Relaxed structures from a DFT study of one Cd atom on free-standing monolayer 1H-TaS2 with O in place of one S of the upper face

They can include metastable forms and reference structures, such as a clean host or a free molecule. Learned potentials proposed many of the starting structures, and made any amorphous part.

A slab (CdOS31Ta16, net moment 0.9 μB), relaxed in rev-vdW-DF2:
49
Lattice="13.3021 0 0 -6.6511 11.52 0 0 0 17" pbc="T T F"
S -0.001 0.015 6.019
S 3.322 0.028 6.23
S 6.645 0.02 6.246
S 9.954 0.03 6.234
S 1.679 2.88 6.217
S -0.014 5.771 6.239
S 3.332 5.754 6.238
S 9.97 5.755 6.24
S -1.657 8.631 6.227
S 4.979 8.605 6.206
S 8.307 8.616 6.244
S 4.98 2.878 6.299
S 8.306 2.873 6.276
S 11.613 2.879 6.256
S 6.635 5.75 6.272
S 1.646 8.64 6.256
Ta 1.573 0.931 7.721
Ta 11.72 0.89 7.739
Ta 6.611 9.687 7.654
Ta 4.987 0.928 7.837
Ta 8.296 0.95 7.836
Ta 0.025 3.839 7.783
Ta 3.287 3.863 7.83
Ta 9.957 3.861 7.831
Ta -1.679 6.723 7.807
Ta 1.678 6.694 7.806
Ta 4.966 6.713 7.82
Ta 8.322 6.675 7.819
Ta -3.295 9.62 7.779
Ta -0.027 9.633 7.806
Ta 3.348 9.616 7.774
Ta 6.665 3.841 7.854
O -6.639 11.517 8.778
S 3.223 0.003 9.349
S 10.043 0.011 9.348
S 11.661 2.815 9.326
S -5.015 8.706 9.3
S 1.666 8.653 9.339
S 5.019 8.703 9.337
S 1.629 2.805 9.351
S 4.959 2.871 9.384
S 8.326 2.865 9.407
S -3.319 5.766 9.403
S -0.012 5.753 9.361
S 3.32 5.767 9.405
S 6.637 5.782 9.393
S -1.672 8.644 9.37
S -0.004 11.514 9.411
Cd 6.827 10.374 10.981

A slab (CdOS31Ta16, net moment 0.3 μB), relaxed in rev-vdW-DF2:
49
Lattice="13.3021 0 0 -6.6511 11.52 0 0 0 17" pbc="T T F"
S 0.002 -0.001 5.992
S 3.333 0.026 6.236
S 6.653 0.007 6.209
S 9.971 0.018 6.232
S 1.694 2.878 6.211
S 4.982 2.885 6.241
S 8.317 2.886 6.223
S 11.613 2.899 6.166
S 0.009 5.774 6.223
S 3.336 5.755 6.209
S 6.651 5.76 6.248
S 9.973 5.754 6.183
S -1.641 8.648 6.203
S 1.648 8.64 6.204
S 4.998 8.632 6.201
S 8.311 8.619 6.167
Ta 1.552 0.919 7.728
Ta 11.745 0.976 7.664
Ta -0.012 3.807 7.739
Ta -3.336 9.568 7.747
Ta 6.693 9.675 7.655
Ta 5.027 0.967 7.801
Ta 8.275 0.988 7.794
Ta 6.658 3.815 7.809
Ta 3.327 3.86 7.801
Ta 9.98 3.865 7.776
Ta -1.703 6.722 7.765
Ta 1.703 6.726 7.778
Ta 4.975 6.714 7.792
Ta 8.363 6.72 7.776
Ta 0.009 9.623 7.78
Ta 3.31 9.571 7.767
O 6.621 11.492 8.744
S 3.257 0.007 9.295
S 1.641 2.824 9.315
S 11.653 2.82 9.306
S -0.001 5.749 9.302
S 6.659 5.783 9.336
S -1.667 8.649 9.328
S 5.019 8.718 9.307
S 8.258 8.697 9.302
S 3.398 11.507 9.29
S 4.971 2.88 9.369
S 8.342 2.884 9.362
S -3.322 5.758 9.367
S 3.318 5.762 9.375
S 1.654 8.641 9.351
S 0 11.506 9.378
Cd 5.562 10.929 11.008

A slab (CdOS31Ta16, net moment 0.2 μB), relaxed in rev-vdW-DF2:
49
Lattice="13.3021 0 0 -6.6511 11.52 0 0 0 17" pbc="T T F"
S -6.64 11.511 5.987
S 3.338 0.009 6.22
S 6.655 0.002 6.209
S 9.976 0.021 6.225
S 1.698 2.888 6.155
S 4.994 2.881 6.224
S 8.324 2.876 6.233
S 11.617 2.871 6.213
S 3.341 5.748 6.18
S -0.003 5.764 6.214
S 6.656 5.752 6.235
S 9.974 5.75 6.209
S -1.641 8.629 6.201
S 1.653 8.641 6.206
S 4.999 8.609 6.155
S 8.312 8.624 6.206
Ta 11.762 0.901 7.723
Ta 1.573 0.971 7.659
Ta 0.035 3.801 7.735
Ta 3.365 9.572 7.738
Ta 6.608 9.669 7.653
Ta 5.029 0.976 7.789
Ta 8.297 0.96 7.797
Ta 6.666 3.818 7.804
Ta 9.977 3.848 7.797
Ta 3.323 3.857 7.771
Ta -1.682 6.715 7.774
Ta 1.711 6.701 7.76
Ta 4.962 6.719 7.771
Ta 8.327 6.694 7.79
Ta -3.294 9.571 7.765
Ta 0.001 9.613 7.776
O -6.605 11.487 8.738
S 10.052 0.002 9.293
S 1.657 2.809 9.307
S 11.672 2.815 9.302
S 0.008 5.739 9.301
S 6.645 5.775 9.34
S -1.646 8.63 9.347
S 1.68 8.642 9.313
S -5.008 8.709 9.297
S 5.049 8.686 9.304
S -3.39 11.499 9.289
S 4.969 2.879 9.351
S 8.335 2.87 9.369
S -3.31 5.757 9.368
S 3.333 5.752 9.359
S 0.007 11.502 9.369
Cd -5.546 10.898 11.013

A slab (CdOS31Ta16, net moment 0.2 μB), relaxed in rev-vdW-DF2:
49
Lattice="13.3021 0 0 -6.6511 11.52 0 0 0 17" pbc="T T F"
Cd 4.8 10.498 5.912
S 0.012 0.006 7.704
S 3.339 0.022 7.926
S 6.639 0.004 7.912
S 1.692 2.88 7.914
S 4.982 2.884 7.94
S 8.311 2.882 7.946
S 11.611 2.869 7.907
S 3.323 5.746 7.913
S 9.961 5.747 7.894
S 0.001 5.767 7.93
S -1.652 8.645 7.91
S 1.654 8.643 7.917
S 4.996 8.635 7.943
S 8.291 8.624 7.891
S 9.971 0.011 7.976
S 6.648 5.756 7.959
Ta 1.597 0.931 9.431
Ta 6.706 9.687 9.446
Ta 5.018 0.972 9.502
Ta 8.252 0.978 9.511
Ta 11.767 0.961 9.474
Ta -0.005 3.801 9.456
Ta 6.637 3.818 9.524
Ta 3.334 3.857 9.504
Ta 9.971 3.865 9.497
Ta -1.709 6.713 9.47
Ta 1.698 6.717 9.485
Ta 4.961 6.695 9.504
Ta 8.344 6.714 9.492
Ta -3.349 9.584 9.453
Ta -0.003 9.623 9.484
Ta 3.303 9.564 9.511
O 6.63 11.499 10.423
S 3.265 0.003 11.009
S 10.034 0.017 11.005
S 1.641 2.827 11.025
S 11.642 2.847 11.036
S -0.009 5.752 11.011
S -1.674 8.644 11.028
S 5.038 8.694 11.02
S 8.278 8.674 11.03
S 4.966 2.876 11.082
S 8.333 2.88 11.076
S -3.322 5.763 11.078
S 3.31 5.761 11.086
S 6.655 5.781 11.057
S 1.64 8.636 11.058
S -0.014 11.505 11.088

A slab (CdOS31Ta16, net moment 0.6 μB), relaxed in rev-vdW-DF2:
49
Lattice="13.3021 0 0 -6.6511 11.52 0 0 0 17" pbc="T T F"
Cd 11.425 1.076 5.95
S -6.642 11.515 7.672
S 5.001 8.62 7.849
S 3.326 0.021 7.878
S 6.645 0.007 7.876
S 9.952 0.009 7.936
S 1.688 2.879 7.853
S 4.981 2.889 7.914
S 8.317 2.879 7.904
S 11.619 2.897 7.931
S -0.003 5.769 7.886
S 3.338 5.751 7.874
S 6.641 5.761 7.918
S 9.967 5.76 7.877
S -1.658 8.639 7.853
S 1.651 8.639 7.881
S 8.296 8.63 7.871
Ta 1.595 0.947 9.388
Ta 0.052 3.829 9.428
Ta -1.681 6.737 9.441
Ta 1.694 6.709 9.441
Ta -3.314 9.588 9.419
Ta -0.018 9.606 9.441
Ta 3.356 9.552 9.429
Ta 6.631 9.661 9.382
Ta 11.761 0.893 9.485
Ta 5.007 0.955 9.459
Ta 8.253 0.975 9.479
Ta 6.661 3.83 9.48
Ta 3.296 3.857 9.462
Ta 9.937 3.881 9.478
Ta 4.954 6.741 9.462
Ta 8.331 6.716 9.458
O -6.625 11.501 10.382
S 3.256 0.006 10.97
S 10.012 0.007 10.966
S 1.648 2.819 11.004
S 11.65 2.847 10.971
S 4.965 2.878 11.021
S 8.324 2.875 11.05
S -3.32 5.781 11.039
S -0.009 5.756 10.987
S 3.322 5.761 11.036
S 6.642 5.781 11.016
S -1.674 8.648 11.011
S 1.66 8.65 10.993
S 5.035 8.687 11.003
S 8.272 8.701 10.972
S -0.016 11.502 11.041

A slab (CdOS31Ta16), relaxed in rev-vdW-DF2:
49
Lattice="13.3021 0 0 -6.6511 11.52 0 0 0 17" pbc="T T F"
S 6.503 11.347 5.505
S -1.668 8.604 5.746
S 3.221 11.517 5.735
S -1.622 2.862 5.847
S 4.979 2.893 5.837
S 8.337 2.858 5.844
S 3.332 5.737 5.79
S 6.693 5.722 5.841
S 9.98 5.688 5.799
S -0.03 5.753 5.786
S 4.978 8.545 5.763
S 1.614 8.593 5.78
S 8.304 8.601 5.761
S -0.049 11.484 5.753
S 1.68 2.726 6.044
Ta 11.702 0.761 7.164
Ta 5.132 1.048 7.34
Ta 0.097 3.888 7.333
Ta -3.319 9.33 7.346
Ta -0.051 9.609 7.338
Ta 3.298 9.567 7.28
Ta 6.576 9.691 7.256
Ta 8.256 0.925 7.362
Ta 6.697 3.82 7.429
Ta 9.967 3.849 7.414
Ta 3.29 3.936 7.399
Ta -1.719 6.685 7.369
Ta 1.647 6.662 7.358
Ta 4.998 6.677 7.359
Ta 8.396 6.666 7.399
S 2.926 0.155 7.758
O 6.351 11.327 8.406
S 3.348 11.502 8.828
S -1.466 2.65 8.876
S -0.032 5.785 8.94
S 1.64 8.637 8.865
S 4.999 8.64 8.852
S 8.238 8.687 8.91
S 8.382 2.809 8.967
S 5.039 2.9 9.044
S -3.295 5.713 9
S 3.346 5.814 8.971
S 6.681 5.773 8.95
S -1.68 8.628 8.958
S -0.047 11.474 8.962
S 1.684 3.24 9.263
Ta 3.156 1.539 9.631
Cd 0.204 0.926 10.179
S 2.321 0.491 11.495

A slab (CdOS31Ta16), relaxed in rev-vdW-DF2:
49
Lattice="13.3021 0 0 -6.6511 11.52 0 0 0 17" pbc="T T F"
Cd 1.282 1.085 6.044
S 6.138 11.078 6.089
S 1.69 3.404 6.195
S 5.007 3.147 6.29
S 0.097 11.356 6.375
S 9.866 0.012 6.522
S 11.656 2.832 6.5
S -0.114 5.924 6.546
S 3.332 5.918 6.543
S 8.348 2.925 6.569
S -3.354 5.846 6.632
S 4.931 8.53 6.649
S 1.623 8.629 6.592
S 6.701 5.862 6.654
S -1.851 8.749 6.852
S -4.941 8.763 6.901
S 3.258 0.024 7.483
Ta 5.333 1.251 7.593
Ta 11.644 0.805 8.031
Ta -0.03 3.967 7.982
Ta 3.309 3.993 7.996
Ta 8.274 0.975 8.097
Ta 6.664 3.884 8.139
Ta 9.996 3.913 8.133
Ta 1.605 6.695 8.143
Ta 3.271 9.623 8.127
Ta 4.961 6.659 8.219
Ta 0.006 9.582 8.178
Ta 6.476 9.687 8.212
Ta -1.706 6.707 8.261
Ta 8.345 6.693 8.306
Ta -3.365 9.453 8.774
O 6.507 11.461 8.94
S 1.613 2.743 9.437
S -1.574 2.782 9.548
S 6.505 0.045 9.559
Ta 3.254 1.134 9.58
S 4.955 2.824 9.575
S 9.966 0.057 9.657
S 8.354 2.871 9.668
S -0.001 5.693 9.726
S 3.263 5.691 9.723
S 1.667 8.629 9.713
S 4.899 8.627 9.745
S 6.636 5.714 9.794
S 9.991 5.687 9.832
S 8.017 8.573 9.936
S -1.495 8.561 9.956
S -3.564 10.87 10.956

A slab (CdOS31Ta16, net moment 0.4 μB), relaxed in rev-vdW-DF2:
49
Lattice="13.3021 0 0 -6.6511 11.52 0 0 0 17" pbc="T T F"
Cd 1.893 1.038 5.955
S 6.633 11.515 7.668
S 5.001 8.629 7.845
S 8.297 8.625 7.849
S 6.654 0.006 7.871
S 9.968 0.023 7.89
S 1.682 2.903 7.91
S 4.982 2.884 7.906
S 8.317 2.887 7.898
S 11.6 2.88 7.864
S 9.961 5.748 7.868
S -0.01 5.771 7.893
S 3.334 5.756 7.867
S 6.654 5.76 7.921
S -1.654 8.638 7.863
S 1.645 8.648 7.856
S 3.345 0.006 7.951
Ta 11.721 0.94 9.396
Ta -0.036 3.812 9.42
Ta -1.714 6.73 9.439
Ta 1.696 6.736 9.432
Ta 4.965 6.735 9.45
Ta -3.338 9.531 9.43
Ta -0.001 9.61 9.439
Ta 3.332 9.571 9.412
Ta 6.649 9.655 9.368
Ta 1.529 0.917 9.485
Ta 5.063 0.979 9.477
Ta 8.282 0.972 9.46
Ta 6.663 3.822 9.479
Ta 3.352 3.882 9.471
Ta 9.975 3.862 9.463
Ta 8.353 6.74 9.459
O 6.638 11.489 10.383
S 3.28 0.004 10.953
S 10.035 0.005 10.96
S 11.642 2.826 10.995
S 1.654 2.852 10.979
S 4.973 2.885 11.041
S 8.332 2.878 11.037
S -3.326 5.76 11.04
S 0 5.756 10.968
S 3.317 5.779 11.033
S 6.648 5.784 11.005
S -1.66 8.648 11.007
S 1.664 8.654 10.998
S 5.028 8.701 10.978
S 8.256 8.697 10.991
S 0.012 11.498 11.044

A slab (CdOS31Ta16, net moment 0.3 μB), relaxed in rev-vdW-DF2:
49
Lattice="13.3021 0 0 -6.6511 11.52 0 0 0 17" pbc="T T F"
Cd -4.814 10.467 5.906
S 13.287 0.008 7.712
S 6.656 0.005 7.923
S 9.959 0.027 7.936
S 1.687 2.869 7.905
S 11.606 2.881 7.933
S 9.974 5.75 7.923
S -0.01 5.766 7.931
S 3.337 5.752 7.903
S -1.662 8.64 7.922
S 1.65 8.645 7.927
S 5.008 8.624 7.904
S 3.325 0.01 7.968
S 4.986 2.883 7.958
S 8.309 2.883 7.951
S 6.648 5.759 7.961
S 8.305 8.635 7.961
Ta 11.71 0.921 9.444
Ta 1.548 0.964 9.467
Ta 5.034 0.969 9.515
Ta 8.284 0.968 9.514
Ta 0.018 3.81 9.463
Ta 6.664 3.828 9.532
Ta 3.321 3.868 9.504
Ta 9.957 3.859 9.513
Ta -1.688 6.716 9.492
Ta 1.699 6.702 9.48
Ta 4.959 6.711 9.503
Ta 8.331 6.682 9.513
Ta -3.293 9.577 9.517
Ta -0.006 9.621 9.492
Ta 3.357 9.593 9.463
Ta 6.592 9.694 9.463
O -6.629 11.504 10.431
S 3.256 0.016 11.019
S 10.03 0.009 11.022
S 1.651 2.84 11.045
S 11.656 2.828 11.025
S 0 5.75 11.025
S 1.67 8.644 11.029
S 5.018 8.671 11.043
S 8.263 8.693 11.021
S 4.962 2.879 11.078
S 8.323 2.875 11.09
S -3.314 5.764 11.093
S 3.316 5.765 11.087
S 6.64 5.783 11.073
S -1.651 8.633 11.068
S 0.002 11.505 11.094

A slab (CdOS31Ta16), relaxed in rev-vdW-DF2:
49
Lattice="13.3021 0 0 -6.6511 11.52 0 0 0 17" pbc="T T F"
S 6.479 11.437 5.484
S -1.646 8.628 5.632
S 8.265 8.621 5.647
S 6.616 0.006 5.67
S 9.908 0.057 5.726
S 9.96 5.731 5.716
S -0.049 5.763 5.748
S 1.61 8.615 5.727
S 4.914 8.565 5.68
S -1.634 2.871 5.79
S 4.929 2.934 5.768
S 8.314 2.889 5.768
S 3.287 5.748 5.753
S 6.654 5.758 5.76
S 1.643 2.756 6.004
Ta 6.525 9.709 7.098
Ta 5.134 1.086 7.246
Ta -3.314 9.37 7.177
Ta 3.273 9.614 7.237
Ta 11.711 0.819 7.253
Ta 8.247 0.955 7.304
Ta 0.043 3.896 7.311
Ta 6.671 3.863 7.343
Ta 9.951 3.884 7.332
Ta -1.746 6.734 7.297
Ta 1.613 6.694 7.32
Ta 4.962 6.694 7.298
Ta 8.364 6.704 7.306
Ta -0.056 9.653 7.257
Ta 3.243 3.949 7.376
S 2.956 0.175 7.673
O 6.368 11.333 8.388
S 9.958 0.019 8.815
S -1.599 2.784 8.828
S 1.609 8.675 8.812
S 4.991 8.683 8.771
S -5.068 8.777 8.799
S 8.349 2.857 8.888
S -3.328 5.766 8.915
S -0.072 5.822 8.89
S 3.318 5.836 8.929
S 6.668 5.81 8.874
S -1.718 8.69 8.851
S -0.067 11.512 8.889
S 5.031 2.931 8.968
S 1.606 3.136 9.232
Ta 3.193 1.551 9.565
Cd -5.683 11.034 10.096
S 2.787 0.406 11.516

A slab (OS31Ta16), relaxed in rev-vdW-DF2:
48
Lattice="13.3021 0 0 -6.6511 11.52 0 0 0 17" pbc="T T F"
S 13.3 0 6.815
S 3.309 0.022 7.049
S 6.645 0.01 7.027
S 9.966 0.025 7.037
S 1.686 2.877 6.998
S 8.307 2.885 7.049
S 11.608 2.878 7.027
S -0.014 5.766 7.03
S 3.333 5.752 7.003
S 9.962 5.756 7.024
S -1.668 8.644 7.01
S 1.648 8.649 7.022
S 5.003 8.623 6.995
S 8.285 8.642 7.037
S 4.978 2.881 7.057
S 6.646 5.766 7.064
Ta 11.733 0.918 8.543
Ta 6.605 9.702 8.542
Ta 1.542 0.955 8.55
Ta 5 0.958 8.614
Ta 8.287 0.967 8.61
Ta 0.022 3.806 8.559
Ta 6.652 3.832 8.628
Ta 3.307 3.866 8.601
Ta 9.964 3.857 8.609
Ta -1.692 6.732 8.584
Ta 1.696 6.708 8.576
Ta 4.947 6.727 8.6
Ta 8.33 6.721 8.612
Ta -3.325 9.589 8.582
Ta -0.02 9.612 8.585
Ta 3.357 9.582 8.56
O -6.627 11.498 9.548
S 3.248 0.009 10.123
S 10.031 0.005 10.112
S 1.649 2.838 10.146
S 11.656 2.832 10.121
S -0.007 5.752 10.115
S 1.664 8.65 10.124
S 5.021 8.677 10.144
S 8.263 8.702 10.128
S 4.958 2.879 10.173
S 8.323 2.877 10.185
S -3.319 5.765 10.182
S 3.314 5.764 10.182
S 6.639 5.785 10.164
S -1.669 8.644 10.157
S -0.002 11.507 10.181
